DFT results

At the r2SCAN level, Ti3GeN2 (#194) shows an electrical resistivity due to phonon scattering at 300 K along the least resistive direction of 41.05 uOhm cm.

At the r2SCAN level, calcium beryllium fluoride (CaBeF4) (#88) shows a formation enthalpy of -3.9 eV/atom.

According to r2SCAN, the (0 1 0) facet of cesium tin oxide (Cs4SnO4) (#15) has a surface formation energy of 0.3 J m⁻².

According to r2SCAN+U, strontium thorium vanadium oxide (SrThV2O8) (#82) has a volume of 13 Å³/atom.

At the r2SCAN level, VOF3 (P-421m) shows a magnetic moment per atom of 0.0 μB per atom.

At the r2SCAN+rVV10 level, Li3ScMo2Ir6 (Immm) shows a calculated density of 14.07 g/cc, an energy above the convex hull of competing phases of 72 meV/atom, an E_coh per atom of 5.92 eV/atom and an electronic DOS g(EF) of 0.081 per eV per atom.

At the r2SCAN level, the La-Mg compound La3Mg2 (#139) (remark: the magnetic order is undecided) shows a largest atom-resolved magnetic moment of 0.13 Bohr magnetons, a saturation magnetic polarisation Js of 0.00 T, a magnitude of the spin polarisation P at the Fermi energy of 0.00 % and a min(E_non-FM) − EFM of -2 meV per magnetic atom.

According to r2SCAN, the (1 1 1) facet of calcium chloride (CaCl2) (#225) has a surface formation energy of 0.2 J m⁻².